First-principles data

With DFT-r2SCAN, we obtain for Cu3AsSe4 in P-43m (at 0.5 GPa) a unit-cell parameter a of 5.544 Å, a D_calc of 5.667 g/cc and an average nearest-neighbour interatomic distance of 2.389 Å. When Cu3AsSe4 (I-42m) at ambient pressure is measured, the density is 5.61 g/cm³.

With GFN1-xTB (tight binding), we obtain for Rh₇Ti in No. 225 a longitudinal wave speed cL in a polycrystal of 5.335 km/s, an aggregate shear-wave velocity VS of 3.042 km/s and a Debye characteristic temperature from elastic data of 416.0 K.

With mBEEF, we obtain for LaYGa2In2 in P-3m1 (remark: doubtful: it includes the strain energy of another functional's geometry) a formation enthalpy of -0.63 eV/atom.

With DFT (LDA), we obtain for K₃Rb₃OSe₂ in No. 42 a reciprocal of the direction-averaged inverse hole effective mass of 0.624 m0.

Calculations on GaAlCdSe₂Te₂ in No. 5 with DFT-HSE06 yield a theoretical min. direct gap of 2.314 eV.

With DFT-r2SCAN, we obtain for ordered MgS₀.₅Se₀.₂₅Te₀.₂₅ in No. 38 a theoretical min. direct gap of 2.235 eV.

Calculations on TiRuGe in P-6m2 with DFT-PBEsol yield a density of electronic states g(E) within roughly 0.2 eV on either side of the Fermi level of 0.912 states/eV per atom, an average vF of 3.534 10⁵ m/s, a G_VRH of 42.47 GPa, a VRH Young's modulus of 118.7 GPa, an elastic stiffness constant C11 of 325.5 GPa and an elastic stiffness constant C12 of 240.7 GPa.

Calculations on CuZn2Al in Pmm2 with optB88-vdW yield a volume of 14.2 Å^3/atom.

Calculations on InCuBaSi₂ in No. 119 with PET-OMat-S (machine-learned potential) (remark: without LO-TO splitting) yield a highest phonon wavenumber at q = 0 (without LO–TO splitting) of 356 1/cm.

Calculations on TiW₃C₂Si₂ in No. 156 with PBEsol+SOC (remark: doubtful: it includes the strain energy of another functional's geometry) yield a formation enthalpy of -0.24 eV/atom.

With WC, we obtain for ordered Mg₀.₅Hg₀.₅Se in No. 115 (under biaxial strain of +3.6% in the (001) plane) a lowest optical phonon frequency at Γ (imaginary shown as negative) of 40.96 1/cm.

With HSEsol, we obtain for ZrHf₃N₃ in No. 160 a theoretical energy gap of 0.00 eV.